First-principles data

Q: What does harmonic transition-state theory on r²SCAN+rVV10//rev-vdW-DF2 give for the decomposition of surface-bound CH$_{2}$NH to surface-bound CHNH and hydrogen adatom on Rh(111) (remark: the same calculation in rev-vdW-DF2 missed its lab check on barriers; the slab's lower magnetic state isn't used)?
A: The log10(k$_{1}$/s⁻¹), forward step, T = 200 °C is 10.2, the log10(k$_{1}$/s⁻¹), forward step, T = 300 °C is 10.7, the log10(k$_{1}$/s⁻¹), forward step, T = 400 °C is 11.1, the log₁₀(k_−1/s⁻¹), reverse step, per site with θ = 1 for each reacting adsorbate, T = 300 °C is 6.4 and the log10 of the reactive uptake coefficient per gas-surface collision at T = 300 °C is 0.0.

Q: What does PBEsol + Boltzmann transport with a constant mean free path give for LuPtGa in Pnma (r2SCAN structure, axes b < a < c) (remark: not checked against measurements)?
A: The transverse ordinary magnetoresistance Δρ/ρ$_{0}$ (three-axis mean, B × mean free path = 100 T·nm) is 2.4 %, the transverse ordinary magnetoresistance Δρ/ρ$_{0}$ (three-axis mean, B × mean free path = 1000 T·nm) is 51 %, the longitudinal orbital magnetoresistance Δρ/ρ at Bℓ = 100 T nm, averaged over three axes is 1.1 % and the longitudinal orbital magnetoresistance Δρ/ρ at Bℓ = 1000 T nm, averaged over three axes is 18 %.

Task: estimate the PBE0-D3(BJ)//ωB97X-D3(BJ) result for the gas-phase dissociative electron attachment e⁻ + TiCpBr3 → TiCpBr2 + Br⁻ (remark: not checked against measurements).
Answer: thermodynamic threshold (T = 0 K) -0.35 eV

Task: estimate the CCSD(T)//ωB97X-D3(BJ) result for the electron-attachment-induced cleavage of vapor-phase CF$_{3}$NO into neutral CF$_{3}$N and the atomic oxygen anion (parent molecule: trifluoronitrosomethane) (remark: not checked against measurements).
Answer: thermodynamic threshold (T = 0 K) 3.62 eV

Task: estimate the r2SCAN result for a Zn atom (bonded to 4 O at 1.91 to 2.12 Å) in InGaZnO$_{4}$ (amorphous, quench rate = 270 K/ps) (defect-free, quenched sample 1) (remark: such values missed their lab check; a learned potential made the glass).
Answer: ⁶⁷Zn C_Q -20.0 MHz and electric-field-gradient (EFG) asymmetry η 0.70

Task: estimate the r²SCAN+rVV10 result for a parallel-stacked PtSe$_{2}$ (top)/HfS$_{2}$ (bottom) bilayer in the AbC AbC configuration (sites lettered from the bottom, anions in capitals, strained to a common lattice) (remark: not checked against measurements).
Answer: valence band maximum at 0.16 of the way from Γ to M relative to the upper vacuum level -5.897 eV, VBM weight on layer 1 from the bottom 0.00 %, VBM weight on layer 2 from the bottom 100 %, CBM at M vs. vacuum (top surface) -5.128 eV, projected weight of the lowest-energy conduction band state on layer 1 from the bottom 99 % and projected weight of the lowest-energy conduction band state on layer 2 from the bottom 1 %

Q: What does LC-ωPBE-D3(BJ)/SMD//B3LYP-D4 give for the aqueous reaction between the OH⁻ anion and SiH(SiH$_{3}$)$_{2}$-H (a cluster analogue of silicon) that breaks the Si–H bond (3 further explicit waters, etchant at 1 mol/L, associative path) (remark: this method missed its lab check; the change with temperature is unreliable)?
A: The lg(k/s⁻¹) per bond from Eyring theory at 80 °C and c(etchant) = 1 mol/L is 0.5.

Q: What does RPBE give for the Σ3 (110) twist grain boundary in rock-salt ZrN (remark: not checked against measurements)?
A: The work of separation of the interface is 2.33 J m-2.

Task: estimate the HSE06-D3(BJ)//r²SCAN+rVV10 result for the reaction [C4H9O3P]H* + Mo(NtBu)2(NMe2)2 → [C4H9O3P]Mo(NtBu)2(NMe2)* + HNMe2 (Mo(NtBu)2(NMe2)2 = bis(tert-butylimido)bis(dimethylamido)molybdenum) at a full inhibitor layer of butylphosphonic acid (bound by BuPO3H2 + OH* → PC4H10O3* + H2O; 5.4 per nm²) on amorphous Al$_{2}$O$_{3}$ surface with an OH density of 7.2 nm⁻² (1.11 nm² cell) (remark: not checked against measurements; one patch of a glass that a learned potential made; the reference layer relaxed to a lower form; the slab has a lower form).
Answer: ΔE$_{TS}$ (vs. separated reactants) 0.54 eV

Task: estimate the RPBE on r²SCAN+rVV10 geometries result for single Ti atom on freestanding monolayer h-BN with one B vacancy (remark: not checked against measurements; leaving the opening costs more).
Answer: energy barrier for passing through the monolayer from the landing site 1.19 eV

Q: What does r2SCAN give for a free-standing 0.48 nm thick (0001) film of MoP in P-6m2 (3 atomic layers, both faces P-terminated) (remark: not checked against measurements)?
A: The formation energy per atom relative to the bulk compound at 0 K (chemical potential of excess atoms taken from black phosphorus) is 0.665 eV per atom and the nominal-area surface energy γ (0 K, excess atoms at the chemical potential of bulk black P) is 1.76 J m-2.

Task: estimate the r²SCAN ΔSCF on r²SCAN+rVV10 geometries result for a Cl atom (in Cl4W; bonded to W, and to Mo of the surface; one of 2 alike) of the adsorbed product of the step WCl5 → WCl4* + Cl* on clean Mo(110) (coverage 0.89 per nm²) (remark: not checked against measurements; the product may have lower forms).
Answer: Cl 2p3/2 core-electron binding energy shift (ΔCEBE) relative to Cl bound to H in an isolated HCl molecule once the adsorbate-free substrate's work function is added -3.72 eV, Cl 2p3/2 XPS shift due to initial-state effects, relative to H-bound Cl in HCl vapor, after adding the work function of the surface without adsorbate 0.42 eV and screening term in ΔE$_{B}$(Cl 2p3/2) relative to H-bound Cl in HCl(g), with the adsorbate-free work function φ added to the Fermi-referenced E$_{B}$ -4.14 eV

Task: estimate the r²SCAN+rVV10 result for Mo(CO)6 adsorbed on a full inhibitor layer of benzotriazole (bound by benzotriazole + NH2* → C6H4N3* + NH3; 3.4 per nm²) on a-Si$_{3}$N$_{4}$ slab terminated by NH$_{2}$ (4.3 nm⁻²) and NH (4.3 nm⁻²) (1.16 nm² cell) (remark: not checked against measurements; one patch of a glass that a learned potential made; the slab has a lower form).
Answer: adsorption energy of the intact molecule, negative when bound -0.64 eV

Q: What does r2SCAN give for an O atom (bonded to 2 In and 2 Zn; 3.03 Å from the defect) at an O vacancy (charge 0; the missing O was bonded to 2 In and 1 Ga; nearest metals Ga at 1.6 Å, In at 1.9 Å, In at 2.6 Å, Zn at 2.7 Å and Zn at 2.9 Å) in amorphous InGaZnO_x (In/Ga/Zn molar ratio 2/1/1) (remark: such values missed their lab check; a learned potential made the glass)?
A: The ¹⁷O quadrupolar coupling constant C_Q is 1.86 MHz and the electric-field-gradient (EFG) asymmetry η is 0.26.

Task: estimate the B2GP-PLYP-D3(BJ)//ωB97X-D3(BJ) result for gaseous MgEtCl (name: chloro(ethyl)magnesium) (remark: not checked against measurements).
Answer: vertical ionization potential 9.20 eV, adiabatic ionisation potential (AIP) 8.48 eV, adiabatic EA 0.51 eV and vertical photodetachment energy of the anion 1.07 eV

Task: estimate the HSE06+D3(BJ)//r²SCAN+rVV10 result for a 4-atom Cu cluster on bare Si0.5Ge0.5(100), with buckled dimers (p(2×2)) (unreacted with the surface) (remark: the same calculation in r2SCAN+rVV10 missed its lab check; an atom lies within the surface).
Answer: energy of the heaped or upright form less the flat-lying form 0.38 eV

Q: What does ωB97X-D3(BJ) give for the gas-phase reaction InCl$_{3}$ + HI → InCl$_{2}$I + HCl?
A: The length of the reacting In–Cl bond in the first reactant is 2.28 angstrom, the Mayer bond order of the first reactant's reacting indium–chlorine bond is 1.06, the In partial charge in the first reactant (Hirshfeld scheme) is 0.67 e, the H–I interatomic distance for the bond undergoing reaction in the second reactant is 1.61 angstrom and the MBO(H–I) for the reacting bond in the second reactant is 0.99.

Task: estimate the ωB97M-V//PBE0-D3(BJ) result for the gas-phase reaction Ge(acnac)2 → Ge(acnac) + acnac (acnac: 4-methylamino-3-penten-2-onato) (remark: not checked against measurements).
Answer: DH_298 (bond dissociation enthalpy) 305.5 kJ/mol, reaction free energy at 298 K and 1 bar 239 kJ/mol, reaction free energy at 500 K and 1 bar 193 kJ/mol and reaction free energy at 700 K and 1 bar 148 kJ/mol

Q: What does PBEsol give for La2Cu2In in P4/mbm (r2SCAN structure)?
A: The a-axis ρ₀λ figure of merit in the constant-mean-free-path approximation is 20.5 ×10⁻¹⁶ Ω m², the resistivity–mean free path product for transport along c, constant-λ approximation is 13.8 ×10⁻¹⁶ Ω m² and the ρλ product (constant mean free path, from the direction-averaged conductivity) is 17.6 ×10⁻¹⁶ Ω m².

Task: estimate the transition-state theory with Eckart tunneling on ωB97M-V//ωB97X-D3(BJ) result for gas-phase ligand exchange between CrO$_{2}$Cl$_{2}$ and Zn(C$_{2}$H$_{5}$)$_{2}$ to form CrO$_{2}$(C$_{2}$H$_{5}$)Cl and Zn(C$_{2}$H$_{5}$)Cl (remark: not checked against measurements).
Answer: common logarithm of the limiting high-pressure reaction probability per collision at 100 °C -10.4, common logarithm of the limiting high-pressure reaction probability per collision at 200 °C -9.6, common logarithm of the limiting high-pressure reaction probability per collision at 300 °C -9.0 and common logarithm of the limiting high-pressure reaction probability per collision at 400 °C -8.6

Q: What does r2SCAN give for interstitial O in FeSi-type RuSi in P213?
A: The Bader charge of the O atom in charge state 0 is -1.53 e.

Q: What does LAK on r²SCAN geometries give for an In atom (bonded to 6 O; 2.71 Å from the defect) at an O vacancy holding two H (charge +2; as one H on metal and a hydroxyl; the missing O was bonded to 2 In and 2 Zn; nearest metals Zn at 1.9 Å, In at 2.0 Å, In at 2.3 Å, Zn at 3.0 Å and Zn at 3.5 Å) in amorphous In-Zn oxide (In:Zn = 1:2) (remark: such values missed their lab check, which had only other elements; a learned potential made the glass)?
A: The indium-115 quadrupolar coupling C_Q is 89 MHz.

Q: What does PBEsol give for the band of the bend of OH bonded to two Hf (the 3rd highest in wavenumber of 3 such; one mode per cell) at the reacting site after the step OH* + EtSH → SEt* + H2O on OH-covered monoclinic HfO$_{2}$(-111) (2.3 terminal OH nm⁻², 2.3 bridging OH nm⁻²) (1.3 nm² cell) (remark: not checked against measurements; the product may have lower forms)?
A: The I$_{IR}$ per cell (E ⊥ surface) is 4.0 km/mol.

Q: What does B3LYP-D4/C-PCM with no outer waters give for Ru(SO$_{4}$)$_{2}$(H$_{2}$O)$_{4}$⁻ (aq) (octahedral, doublet, ligand bound by 2 sulfuryl O; ligand, in any protonation state: sulfate)?
A: The bond length from Ru to the ligand's sulfuryl O is 2.012 Å, the d$_{min}$(Ru–OH2) is 2.076 angstrom and the longest Ru–OH2 bond length is 2.102 angstrom.

Task: estimate the PBE0-D3(BJ)//ωB97X-D3(BJ) result for the gas-phase dissociation InMe3 → InMe2 + CH3 (remark: not checked against measurements).
Answer: D_0 2.60 eV

Q: What does r²SCAN ΔSCF give for an O atom (neighbours Ga at 1.86 Å (which has 5 O), Zn at 2.00 Å (5 O), In at 2.20 Å (6 O), Zn at 2.40 Å (4 O); 2.91 Å from the defect) at interstitial H (charge -1; as H on metal; nearest metals Zn at 1.6 Å, Ga at 2.2 Å, Zn at 2.7 Å, Ga at 2.9 Å and In at 3.0 Å) in amorphous InGaZnO_x (In/Ga/Zn molar ratio 1/3/2) (remark: not checked against measurements; a learned potential made the glass; usually not the lowest form at this charge; without the cell's charged background, about 0.2 eV higher per unit of positive charge)?
A: The O 1s BE shift vs. mean O BE of the defect-free film is -0.12 eV.

Q: What does r2SCAN give for the Al adatom on Al-terminated D019 Al3Y(10-11) (ideal cut, lowest-energy termination) (remark: not checked against measurements; this ideal face wouldn't be stable in equilibrium)?
A: The attempt frequency ν$_{0}$ (Vineyard) across [010] is 3.0 THz and the magnitude of the imaginary mode frequency at the saddle point for the hop across [010] is 1.8 THz.

Task: estimate the CCSD(T) with measured sublimation enthalpies result for the reaction RuO4(g) + 4 CH3OH(g) → Ru(s) + 4 HCHO(g) + 4 H2O(g).
Answer: ΔH$_{rxn}$(298 K) -4.15 eV

Task: estimate the LAK on r²SCAN geometries result for an O atom (bonded to 3 In at 2.02 to 2.14 Å) in indium gallium oxide (amorphous, 2 In per 1 Ga) (defect-free, quenched sample 1) (remark: such values missed their lab check; a learned potential made the glass).
Answer: ¹⁷O quadrupolar coupling constant C_Q 3.08 MHz

Q: What does HSE06 give for the V$_{\mathrm{Zn}}$ defect in B4 ZnO (charge -1, spin 1/2, about Cs symmetry, nucleus: O with 3 Zn at 2.00 to 2.01 Å, with the most spin)?
A: The PAW-sphere p spin population of the atom is 0.677 electrons.

Q: What does optB88-vdW//rev-vdW-DF2 give for the reaction NbH3Cp2(g) + 2 SiCl4(g) + 23/6 H2(g) → NbSi2(s) + CpH(g) + 5/3 CH3CCH(g) + 8 HCl(g) (remark: this method missed its lab check, putting depositions too far uphill)?
A: The ZPE-uncorrected reaction energy (electronic energies only) is 8.05 eV, the reaction free energy at 200 °C with each gas at 1 bar is 4.88 eV, the reaction free energy at 300 °C with each gas at 1 bar is 4.20 eV and the reaction free energy at 400 °C with each gas at 1 bar is 3.54 eV.

Task: estimate the scalar-relativistic CCSD(T) result for an isolated pair of neutral As and Pb atoms (lowest electronic state found, classical scattering by the repulsive part of the potential, by centre-of-mass energy) (remark: not checked against measurements).
Answer: MTCS at 100 eV 5.02 Å² and MTCS at 300 eV 3.27 Å²